When a (11-20)-oriented HfTiNi2Si2 surface (R3m) (7.9-Å-thick slab) is calculated with GAM, the CBM depth below vacuum is 3.91 eV.

We ran GGA-PBEsol on a (11-20)-oriented SrMg2P2 surface (P-3m1) (8.6-Å-thick slab) and found that its CBM depth below vacuum is 2.78 eV.

We ran HSE on a (100)-oriented Y3PSb2 surface (I4/mmm) (4.2-Å-thick slab) and found that its CBM depth below vacuum is 3.39 eV.

When a (11-20)-oriented BaNiO3 surface (P63mc) (11.2-Å-thick slab) is calculated with r²SCAN, the CBM depth below vacuum is 3.92 eV.

When an atomically thin sheet of Ga2SeS (R3m) (4-layer slab) is calculated with rev-vdW-DF2 (remark: doubtful), the CBM depth below vacuum is 4.07 eV.

When a (11-20)-oriented LaLuO3 surface (P63/mmc) (3.8-Å-thick slab) is calculated with HSE, the CBM depth below vacuum is 1.58 eV.

When a (11-20) slab of In2Ga2P3As (approximately 10 Å thick, indexed in the unit cell of the ordered structure) is calculated with HISS, the CBM depth below vacuum is 3.53 eV.

When a (10-10)-oriented LiGaPb2O6 surface (P-31m) (14.0-Å-thick slab) is calculated with GGA-PBEsol, the CBM depth below vacuum is 6.15 eV.

We ran HLE17 on a (001) slab of ScAlN2 (t_film ≈ 8 Å, surface ∥ parent {100}_cubic) and found that its CBM depth below vacuum is 2.89 eV.

When a (11-20)-oriented Ga4AlP3As2 surface (R3m) (3.9-Å-thick slab) is calculated with HISS+SOC, the CBM depth below vacuum is 3.49 eV.

When a (010)-oriented Mg2BN2Br surface (C2/c) (9.9-Å-thick slab) is calculated with GGA-PBEsol, the CBM depth below vacuum is 2.95 eV.

When the (010) surface of LiCdInSe3 (Cm) (10.5 Å film) is calculated with rMS-RPBEl, the CBM depth below vacuum is 3.81 eV.